r²SCAN predicts that Ra2PbCeO6 (space group R-3) has an in-plane (ab) hole effective mass of 1.3 mₑ and a hole effective mass along the c axis of 1.2 mₑ. r²SCAN gives Ag2BeSiSe4 (space group I-4) a volume per atom of 22.3 Å³ per atom. r²SCAN predicts that Sc4Ru2PdSn (space group R-3m) has a real permittivity ε′ at 633 nm of 2.3 and an ε″(633 nm) of 11. r²SCAN predicts that Mg6Pd2Au (space group P42/mnm) has a small-sphere absorption in water over the 400–700 nm range of 21 μm²/μm³ and a small-sphere absorption in water over the 700–1350 nm range of 2.4 μm²/μm³. r²SCAN gives Mo5As4 (space group I4/m) an average Bader charge of Mo of 0.52 e and an average Bader charge of As of -0.65 e. r²SCAN gives YPd5Si (space group P4/mmm) a heat of formation of -0.84 eV per atom. r²SCAN gives CrGa (space group R-3m) a heat of formation of -0.07 eV per atom. r²SCAN predicts that PdAuF6 (space group P-1) has a calculated smallest direct gap of 0.82 eV and a calculated E_g (with SOC) of 0.42 eV. r²SCAN predicts that CaCuAgSi2 (space group I-4m2) has an unscreened Drude ħω_p of 5.58 eV, a minimum unscreened plasma energy over polarizations of 5.28 eV, a lowest bulk plasmon energy of 14.06 eV, a percentage of solar radiation absorbed by an opaque slab of 45 %, a T_lum (film thickness 10 nm) of 44 % and a width of the hyperbolic frequency range of 0.00 eV. r²SCAN gives HfPdSi (space group P-62m) an unscreened Drude ħω_p of 1.61 eV, a minimum unscreened plasma energy over polarizations of 1.35 eV, a lowest bulk plasmon energy of 17.71 eV, a percentage of solar radiation absorbed by an opaque slab of 49 %, a T_lum (film thickness 10 nm) of 26 % and a width of the hyperbolic frequency range of 0.00 eV. r2SCAN+U predicts that SrLaFe2O6 (space group R32) has an ω_p of 2.49 eV, an rms band velocity at the Fermi level of 5.14 ×10⁵ m/s, a product of electrical resistivity ρ and carrier mean free path λ of 42.9 ×10⁻¹⁶ Ω m², a min. plasma freq. of 2.44 eV, a highest plasma frequency ω_p in any direction of 2.58 eV and a ρ_0λ along the best axis of 40.8 ×10⁻¹⁶ Ω m². r²SCAN gives NbW3 (space group Fm-3m) a heat of formation of -0.06 eV per atom. r2SCAN+SOC predicts that CaO2 (space group C2/c) has a spin splitting of the valence band of 0.00 meV, a k-linear spin-splitting coefficient of the valence band of 0.00 eV Å, a conduction-electron spin splitting of 0.00 meV and a spin-splitting parameter α of the conduction band of 0.00 eV Å. r²SCAN predicts that YIrP (space group P63/mmc) has a L* of 76, a colour parameter a* of -1, a b* coordinate in CIELAB colour space of 12 and a C*_ab of 12. r2SCAN+rVV10 gives Ba2ZrOSe3 (space group Immm) an a-axis hole effective mass of 0.31 mₑ, an effective hole mass parallel to b of 0.99 mₑ and a hole effective mass along the c axis of 1.4 mₑ. r2SCAN+U gives CdFeSnO4 (space group Imma) a Cd-4d N(E_F) per eV per Cd atom of 0.00, a Fe-3d N(E_F) per eV per Fe atom of 0.26, a Sn-5s N(E_F) per eV per Sn atom of 0.005, a Sn-5p N(E_F) per eV per Sn atom of 0.00 and an O-2p N(E_F) per eV per O atom of 0.005. r²SCAN predicts that SrAu4 (space group C2/m) has a R at λ = 450 nm of 51 %, a R at λ = 550 nm of 53 %, a R at λ = 633 nm of 59 % and a R at λ = 650 nm of 59 %. r2SCAN+rVV10 gives CsAgZnCl4 (space group P21/m) an average electron effective mass of 0.43 mₑ. r2SCAN+U predicts that Zn3Fe2O7 (space group Cmc21) has a heat of formation of -1.45 eV per atom. r2SCAN+rVV10 predicts that Pb2YPaS6 (space group R3) has an electron effective mass for density of states calculations of 31 mₑ, a 300 K effective density of conduction-band states N_C of 4.4e+21 cm^-3, a spacing of the two lowest CBs of 0.11 eV, an effective mass of holes of 2.8 mₑ, a density-of-states mass m_d* for holes of 5.5 mₑ and an effective density of states for holes at T = 300 K of 3.3e+20 cm^-3. r²SCAN predicts that La2MgIr3As4 (space group P-4m2) has a density of states at the Fermi level of 0.34 per eV per atom. r²SCAN predicts that Ta4Nb4Pd (space group I4/mmm) has an unscreened Drude ħω_p of 5.08 eV, a minimum unscreened plasma energy over polarizations of 4.69 eV, a lowest bulk plasmon energy of 13.61 eV, a −Re(ε)/Im(ε) at a wavelength of 633 nm of 0.38, a percentage of solar radiation absorbed by an opaque slab of 33 % and a T_lum (film thickness 10 nm) of 20 %. r²SCAN gives La6Zn23Ge (space group Fm-3m) a small-sphere absorption in water over the 400–700 nm range of 13 μm²/μm³ and a small-sphere absorption in water over the 700–1350 nm range of 3.9 μm²/μm³. r2SCAN+rVV10 predicts that HAsTeO5 (space group P21/c) has a Pugh's ductility index (B/G) of 1.79, a longitudinal sound velocity of 3.87 km/s, a sound velocity v_T (shear mode) of 2.19 km/s, an average sound velocity of 2.44 km/s, a Debye temperature of 311 K and a κ_min of 0.85 W m⁻¹ K⁻¹.